Within optPBE-vdW, CuAgGa4As2Te4 (space group C222, no. 21) is found to have an atomic volume of 28.2 Å^3/atom.